Computed values

compound; space group; theory; average volume per atom [Å³ per atom]
Cs2TeBr3Cl3; Cm; PBEsol+D3(BJ); 29.9